First-principles data

At the r2SCAN meta-GGA level, Ti2TaOs2Ag2 (space group I4/mmm) shows a bulk modulus B of 147 GPa.
At the derived from HSE06, and from the study of doping limits (r²SCAN+rVV10, against HSE06's band edges) level, Li2InGaSi2Te2Se6 (space group P1) shows a separation of the n-type and p-type Fermi-level pinning energies of 0.72 eV.
According to r2SCAN meta-GGA, ordered Cs<sub>2</sub>Li<sub>2</sub>CuGaSe<sub>2.5</sub>S<sub>1.5</sub>(001) surface (space group P1, triclinic) (remark: may be polar) has a γ<sub>surf</sub> of 0.86 J/m^2.
At the r2SCAN meta-GGA level, Ca<sub>2</sub>Sc<sub>2</sub>O<sub>5</sub> (space group Pnma, orthorhombic) shows a calculated energy band gap of 4.39 eV.
At the r2SCAN meta-GGA level, Sc<sub>4</sub>ThGeN<sub>3</sub> (space group Cmcm, orthorhombic) shows a volume of 16.0 Å³/atom.
At the r2SCAN meta-GGA level, KPb<sub>12</sub>MoS<sub>14</sub>(01-12) surface (space group R-3, rhombohedral) shows a γ<sub>surf</sub> of 0.30 J/m^2.
According to r2SCAN meta-GGA, Sn5O6 (space group Cc) has a volume of 18.7 Å³/atom.
At the r2SCAN meta-GGA level, Hf<sub>5</sub>InSb<sub>3</sub>(11-22) surface (space group P6<sub>3</sub>/mcm, hexagonal) shows a γ<sub>surf</sub> of 1.18 J/m^2.